Simulation summary

DFT (r2SCAN) run on Cd3Al2Ge3C2 in P-6m2, at 3 GPa finished: V/N = 18.3 Å³ per atom
DFT (PBE) run on cubic Ba1 O3 Ta1 in Pm-3m, no. 221 finished: V/N = 14.1 Å³ per atom